tetragonal mercuric telluride (HgTe) [P42/mnm], (001)-plane biaxial strain: +0.5%; Stillinger-Weber (force field); energy relative to the unstrained cell 0.267 meV/atom; mean in-plane stress, positive in tension 0.238 GPa
In3Al3NP5 [P3m1], at 4.5 GPa; HISS; volume 20 Å³/atom